Ta2CP (P4/mmm)
functional: PBE+rVV10L
remark: doubtful: it includes the strain energy of another functional's geometry
energy of mixing from TaC and TaP in the Fm-3m structure: 341.9 meV/atom

Ta4C3P (#221)
functional: PBE+rVV10L
remark: doubtful: it includes the strain energy of another functional's geometry
energy of mixing from TaC and TaP in the Fm-3m structure: 281.8 meV/atom